First-principles data

HISS run on hexagonal RhCu3Ga3 (P6_3/m), (0001)-oriented surface, 6.2 Å film (remark: doubtful) finished: DOS within ~0.2 eV of E_F = 0.254 states/eV per atom